Crystal; Symmetry; Case; Theory; Result; lab value
chalcopyrite copper aluminum ditelluride; -; +1.2% [110] uniaxial strain; SevenNet-l3i5 (machine-learned potential); V/N 28.1 Å³/atom; -
Zn₂AgAu; Fm3̄m, no. 225; -; PBE; "unit cell dimension a 6.363 Å; density 11.23 g/cm³; average distance from each atom to its closest neighbor 2.755 Å"; a = 6.296 Å (L2_1 Cu2MnAl type, slow cooled to room temperature)